Computed values

formula; symmetry; system; method; result
Cd3PdPt2LaCa2; No. 38; -; GGA-PBEsol; electronic density of states near the Fermi level (within about 0.2 eV) 0.491 states/eV per atom
Ni7Mn; No. 225; -; HSEsol; "electronic density of states near the Fermi level (within about 0.2 eV) 0.404 states/eV per atom; spin polarization P close to the Fermi level -41.85 %; maximum site-projected spin moment 3.848 Bohr magnetons"
CrTiHf4; No. 38; -; r2SCAN+rVV10; electronic density of states near the Fermi level (within about 0.2 eV) 1.171 states/eV per atom
Nb2TaAu2; I4/mmm; on the lattice of Nb2VAu2; DFT-LDA; electronic density of states near the Fermi level (within about 0.2 eV) 0.672 states/eV per atom